Simulation summary

formula	symmetry	case	functional	remark	total spin moment per cell [Bohr magnetons]	largest local spin magnetic moment μ$_{spin}$ [Bohr magnetons]
Cd$_3$Zn$_3$Se$_5$Te	P3m1, #156	Ga$_{\mathrm{Zn}}$ center (site 2 of 3), 1 in 12	optB88-vdW	doubtful: the moment doesn't fit the electron count, so bands are partly filled on this k-mesh	0.553	0.155
KNa$_2$NiO$_2$	I4/mmm, #139	Mn$_{\mathrm{Ni}}$ center, 1 in 5	HSE06	-	8	3.446
K$_2$MoO$_3$S	P$\bar{1}$, #2	F$_{\mathrm{S}}$ center, 1 in 4	PBEsol	doubtful: it relaxed to a cell whose proportions differ from the given one's by over 8%	1	0.329
MgO	-	Ni$_{\mathrm{Mg}}$ center, 1 in 27	optPBE-vdW	-	2	1.536
Sr$_4$IrO$_6$	R$\bar{3}$c, #167	vanadium-for-Ir substitution, 1 in 4	r2SCAN+rVV10	-	2	0.457
CuSiF$_6$	P$\bar{1}$, #2	F$_{\mathrm{i}}^{0}$ center, 32-atom cell	r2SCAN+D4	-	5	1.066
Ruddlesden–Popper Sr$_3$Ti$_2$O$_7$	-	Ir$_{\mathrm{Sr}}$ center (9-fold site), 1 in 12	r2SCAN+rVV10	-	1	0.540
MgZn$_3$S$_2$Se$_2$	P3m1, #156	As$_{\mathrm{S}}$ center (site 2 of 4), 1 in 12	r²SCAN	doubtful: the moment doesn't fit the electron count, so bands are partly filled on this k-mesh	0.556	0.137
Sr2In4O7N	P1	close pair	MS-B86bl	-	2	0.586
LaBiO$_4$	P2$_1$/c, #14	F$_{\mathrm{O}}$ center (site 4 of 4), 1 in 16	PBEsol	doubtful	0.389	0.050
Al$_6$P$_2$As$_3$Sb	P3m1, #156	V$_{\mathrm{Al}}^{0}$ center (site 5 of 6), 48-atom cell	MS2	doubtful: the moment doesn't fit the electron count, so bands are partly filled on this k-mesh	1.159	0.294
Rb$_2$LiLuCl$_6$	Fm$\bar{3}$m, #225	O$_{\mathrm{Cl}}$ center, 1 in 24	BEEF-vdW	-	0.999	0.694